Simulation summary

Fe7PtN2 in Fm-3m; r2SCAN; electric field gradient (EFG) Vzz at platinum nuclei 0.00 ×10²¹ V/m²; electric field gradient (EFG) Vzz at nitrogen nuclei 0.00 ×10²¹ V/m²
K3MnCr2Se6 in C2/m; r2SCAN; electric field gradient (EFG) Vzz at manganese nuclei 3.20 ×10²¹ V/m²; electric field gradient asymmetry η at the manganese nucleus 0.30; modulus of the manganese nuclear quadrupole coupling e²Qq/h 25.5 MHz; max. NQR freq. (Mn) 7.52 MHz; electric field gradient (EFG) Vzz at chromium nuclei -1.06 ×10²¹ V/m²; electric field gradient asymmetry η at the chromium nucleus 0.78